Compound & Space group & Case & Functional & Remark & Result \\
\hline
metathesis reaction Ir(CH$_{3}$)$_{3}$F$_{3}$ + Al(CH$_{3}$)$_{3}$ → Ir(CH$_{3}$)$_{4}$F$_{2}$ + Al(CH$_{3}$)$_{2}$F in the gas phase & - & - & ωB97X-D3(BJ) & - & reaction entropy ΔS$_{r}$ (298 K, 1 bar) 0.3 J/(mol K); ΣZPE(products) − ΣZPE(reactants) 5.4 kJ mol⁻¹ \\
HfSiO$_{4}$ & I4$_{1}$/amd, no. 141 & defect pair of a lanthanum-on-hafnium substitution and a titanium-on-hafnium substitution (LaHf–TiHf), minimum-energy configuration at every charge state & r²SCAN & not checked against measurements & relaxation volume in charge state 0 12.0 Å3 \\